First-principles data

MgCoSb (F-43m) | PBEsol | elastic stiffness constant C44: 44.34 GPa | Voigt-Reuss-Hill Poisson ratio ν_VRH: 0.293 | longitudinal acoustic velocity (polycrystalline average): 5.040 km/s | shear sound speed (polycrystalline): 2.726 km/s | θ_D from elastic constants: 346.9 K
RbLi2As (R-3m) | PET-MAD-S 1.6 (machine-learned potential) | elastic stiffness constant C44: 5.19 GPa | Voigt-Reuss-Hill Poisson ratio ν_VRH: 0.211
Ga4PAs2Sb (R3m) | PET-OMAD-S (machine-learned potential) | elastic stiffness constant C44: 31.25 GPa | Voigt-Reuss-Hill Poisson ratio ν_VRH: 0.261 | Vickers hardness H_V from an empirical formula: 5.316 GPa | longitudinal acoustic velocity (polycrystalline average): 4.592 km/s | shear sound speed (polycrystalline): 2.612 km/s | θ_D from elastic constants: 302.3 K
YSc5N6 (P-3m1) | PET-MAD-S 1.6 (machine-learned potential) | elastic stiffness constant C44: 157.3 GPa | Voigt-Reuss-Hill Poisson ratio ν_VRH: 0.169 | longitudinal acoustic velocity (polycrystalline average): 9.179 km/s | shear sound speed (polycrystalline): 5.793 km/s | θ_D from elastic constants: 833.6 K
ZrTiCu4In2 (P4/mmm) | PET-OMat-S (machine-learned potential) | elastic stiffness constant C44: 71.05 GPa | Voigt-Reuss-Hill Poisson ratio ν_VRH: 0.319 | longitudinal acoustic velocity (polycrystalline average): 4.667 km/s | shear sound speed (polycrystalline): 2.407 km/s | θ_D from elastic constants: 318.6 K
Ca2BiTaO6 (R-3) | SevenNet-0 (machine-learned potential) | elastic stiffness constant C44: 55.63 GPa | Voigt-Reuss-Hill Poisson ratio ν_VRH: 0.309 | longitudinal acoustic velocity (polycrystalline average): 5.560 km/s | shear sound speed (polycrystalline): 2.920 km/s | θ_D from elastic constants: 399.0 K
MgNiCuSn (F-43m) | HSE03 | elastic stiffness constant C44: 73.86 GPa | Voigt-Reuss-Hill Poisson ratio ν_VRH: 0.314 | longitudinal acoustic velocity (polycrystalline average): 4.727 km/s | shear sound speed (polycrystalline): 2.462 km/s | θ_D from elastic constants: 331.6 K
Zr3Nb3SiAs2 (P-62m) | SevenNet-0 (machine-learned potential) | elastic stiffness constant C44: 31.57 GPa | Voigt-Reuss-Hill Poisson ratio ν_VRH: 0.403 | longitudinal acoustic velocity (polycrystalline average): 4.952 km/s | shear sound speed (polycrystalline): 1.998 km/s | θ_D from elastic constants: 254.2 K
HfTa2Al4 (I4/mmm) | HSE06 | elastic stiffness constant C44: 93.92 GPa | Voigt-Reuss-Hill Poisson ratio ν_VRH: 0.223 | longitudinal acoustic velocity (polycrystalline average): 5.616 km/s | shear sound speed (polycrystalline): 3.353 km/s | θ_D from elastic constants: 427.4 K
Pb4SSe2Te (R3m) | PET-MAD-S 1.6 (machine-learned potential) | elastic stiffness constant C44: 37.15 GPa | Voigt-Reuss-Hill Poisson ratio ν_VRH: 0.289 | longitudinal acoustic velocity (polycrystalline average): 3.137 km/s | shear sound speed (polycrystalline): 1.708 km/s | θ_D from elastic constants: 182.1 K
AuPbAs (P3m1) | PET-OMAD-S (machine-learned potential) | elastic stiffness constant C44: 9.84 GPa | Voigt-Reuss-Hill Poisson ratio ν_VRH: 0.408 | longitudinal acoustic velocity (polycrystalline average): 2.437 km/s | shear sound speed (polycrystalline): 0.959 km/s | θ_D from elastic constants: 112.4 K
BaMgPF (P4/nmm) | PET-OMAD-S (machine-learned potential) | elastic stiffness constant C44: 27.52 GPa | Voigt-Reuss-Hill Poisson ratio ν_VRH: 0.254 | longitudinal acoustic velocity (polycrystalline average): 4.588 km/s | shear sound speed (polycrystalline): 2.636 km/s | θ_D from elastic constants: 312.4 K
HgGa4P4Te (R3m) | PET-MAD-S 1.6 (machine-learned potential) | elastic stiffness constant C44: 23.06 GPa | Voigt-Reuss-Hill Poisson ratio ν_VRH: 0.295 | longitudinal acoustic velocity (polycrystalline average): 4.570 km/s | shear sound speed (polycrystalline): 2.465 km/s | θ_D from elastic constants: 289.8 K
ZnHfO3 (R-3) | PBEsol0 | elastic stiffness constant C44: 33.25 GPa | maximum phonon frequency at Γ (simulation cell): 687.0 cm-1 | Voigt-Reuss-Hill Poisson ratio ν_VRH: 0.378 | longitudinal acoustic velocity (polycrystalline average): 5.364 km/s | shear sound speed (polycrystalline): 2.378 km/s | θ_D from elastic constants: 356.2 K
RuSi2Al6 (P-62m) | PET-OMat-S (machine-learned potential) | elastic stiffness constant C44: 18.92 GPa | Voigt-Reuss-Hill Poisson ratio ν_VRH: 0.365 | longitudinal acoustic velocity (polycrystalline average): 6.038 km/s | shear sound speed (polycrystalline): 2.783 km/s | θ_D from elastic constants: 370.5 K
Zr7Au (P4/mmm) | PET-OMAD-S (machine-learned potential) (remark: doubtful: it relaxed to a cell whose proportions differ from the given one's by over 8%) | elastic stiffness constant C44: 39.89 GPa | Voigt-Reuss-Hill Poisson ratio ν_VRH: 0.383 | longitudinal acoustic velocity (polycrystalline average): 3.930 km/s | shear sound speed (polycrystalline): 1.709 km/s | θ_D from elastic constants: 208.0 K